Fr2NbBr4Cl2 (I4/mmm)
functional: r²SCAN+rVV10
mean Bader effective charge QB of Fr: 0.87 e
mean Bader effective charge QB of Nb: 2.06 e
mean Bader effective charge QB of Br: -0.63 e
mean Bader effective charge QB of Cl: -0.64 e

CaMg5Ag2 intermetallic (Immm, orthorhombic)
functional: r2SCAN
mean Bader effective charge QB of Ca: 1.40 e
mean Bader effective charge QB of Mg: 1.02 e
mean Bader effective charge QB of Ag: -3.26 e

Rb2UCl4F2 (C2/m, monoclinic)
functional: r²SCAN+U
mean Bader effective charge QB of Rb: 0.89 e
mean Bader effective charge QB of U: 2.60 e
mean Bader effective charge QB of Cl: -0.74 e
mean Bader effective charge QB of F: -0.71 e

TlYGeTe3 (P2_1/m, monoclinic)
functional: r²SCAN+rVV10
mean Bader effective charge QB of Tl: 0.51 e
mean Bader effective charge QB of Y: 1.84 e
mean Bader effective charge QB of Ge: 0.33 e
mean Bader effective charge QB of Te: -0.89 e

zirconium nickel germanide (Zr2Ni2Ge) (C2/c, monoclinic)
functional: r2SCAN
mean Bader effective charge QB of Zr: 1.46 e
mean Bader effective charge QB of Ni: -1.04 e
mean Bader effective charge QB of Ge: -0.84 e

TiV7 intermetallic (R-3m, rhombohedral)
functional: r2SCAN
mean Bader effective charge QB of Ti: 0.78 e
mean Bader effective charge QB of V: -0.11 e

C28H24O4 (P-1, triclinic)
functional: r²SCAN+rVV10
mean Bader effective charge QB of C: 0.11 e
mean Bader effective charge QB of H: 0.06 e
mean Bader effective charge QB of O: -1.17 e

Ag2GaAl intermetallic (C2/c, monoclinic)
functional: r2SCAN
mean Bader effective charge QB of Ag: -0.43 e
mean Bader effective charge QB of Ga: -0.05 e
mean Bader effective charge QB of Al: 0.91 e

Ba2Sr3Zn7 (P-62m)
functional: r2SCAN
mean Bader effective charge QB of Ba: 1.12 e
mean Bader effective charge QB of Sr: 1.29 e
mean Bader effective charge QB of Zn: -0.88 e

lanthanum hafnium rhodium arsenide (La2HfRh3As4) (P-4m2, tetragonal)
functional: r2SCAN
mean Bader effective charge QB of La: 1.57 e
mean Bader effective charge QB of Hf: 1.55 e
mean Bader effective charge QB of Rh: -0.67 e
mean Bader effective charge QB of As: -0.67 e

HfTi2Ni intermetallic (P4/mmm, tetragonal)
functional: r2SCAN
mean Bader effective charge QB of Hf: -0.27 e
mean Bader effective charge QB of Ti: 0.87 e
mean Bader effective charge QB of Ni: -1.48 e

Mg2Rh3Sb (P-3m1)
functional: r2SCAN
mean Bader effective charge QB of Mg: 1.60 e
mean Bader effective charge QB of Rh: -1.18 e
mean Bader effective charge QB of Sb: 0.34 e

lanthanum silver nitride (La6Ag3N) (P2_1/c, monoclinic)
functional: r2SCAN
mean Bader effective charge QB of La: 1.07 e
mean Bader effective charge QB of Ag: -1.51 e
mean Bader effective charge QB of N: -1.86 e

potassium lanthanum bismuth sulfide (K3La2BiS6) (C2/m, monoclinic)
functional: r²SCAN+rVV10
mean Bader effective charge QB of K: 0.81 e
mean Bader effective charge QB of La: 1.92 e
mean Bader effective charge QB of Bi: 1.38 e
mean Bader effective charge QB of S: -1.27 e

Mg3Ti3In2 intermetallic (Amm2, orthorhombic)
functional: r2SCAN
mean Bader effective charge QB of Mg: 1.42 e
mean Bader effective charge QB of Ti: 0.08 e
mean Bader effective charge QB of In: -2.26 e

copper gold antimonide (Cu5Au6Sb) (P2/m, monoclinic)
functional: r2SCAN
mean Bader effective charge QB of Cu: 0.36 e
mean Bader effective charge QB of Au: -0.39 e
mean Bader effective charge QB of Sb: 0.51 e

Nb6Mo5Ir intermetallic (Immm, orthorhombic)
functional: r2SCAN
mean Bader effective charge QB of Nb: 0.75 e
mean Bader effective charge QB of Mo: -0.53 e
mean Bader effective charge QB of Ir: -1.86 e

V3WCr intermetallic (C2/m, monoclinic)
functional: r2SCAN
mean Bader effective charge QB of V: 0.28 e
mean Bader effective charge QB of W: -0.67 e
mean Bader effective charge QB of Cr: -0.18 e

ZrMnAs (Pnma)
functional: r2SCAN
mean Bader effective charge QB of Zr: 1.38 e
mean Bader effective charge QB of Mn: 0.24 e
mean Bader effective charge QB of As: -1.62 e

KCdUCl6 (P-31c)
functional: r²SCAN+U
mean Bader effective charge QB of K: 0.89 e
mean Bader effective charge QB of Cd: 1.24 e
mean Bader effective charge QB of U: 2.15 e
mean Bader effective charge QB of Cl: -0.71 e

lanthanum cerium yttrium nitride (LaCeY2N4) (P2/m, monoclinic)
functional: r2SCAN
mean Bader effective charge QB of La: 1.74 e
mean Bader effective charge QB of Ce: 1.83 e
mean Bader effective charge QB of Y: 1.96 e
mean Bader effective charge QB of N: -1.87 e

C9H6CoN6O2 (C2/m, monoclinic)
functional: r²SCAN+rVV10
mean Bader effective charge QB of Co: 1.40 e
mean Bader effective charge QB of C: 0.46 e
mean Bader effective charge QB of O: -1.26 e
mean Bader effective charge QB of N: -0.62 e
mean Bader effective charge QB of H: 0.12 e

Ni14PdPt intermetallic (Amm2, orthorhombic)
functional: r2SCAN
mean Bader effective charge QB of Ni: 0.07 e
mean Bader effective charge QB of Pd: -0.29 e
mean Bader effective charge QB of Pt: -0.63 e

lead gold fluoride (PbAuF5) (C2/c, monoclinic)
functional: r²SCAN+rVV10
mean Bader effective charge QB of Pb: 1.65 e
mean Bader effective charge QB of Au: 1.50 e
mean Bader effective charge QB of F: -0.63 e